First-principles data

Zr5TiN6 in P-3m1 by DFT (PBE) → density of states within about 0.4 eV of the Fermi level 0.345 states/eV per atom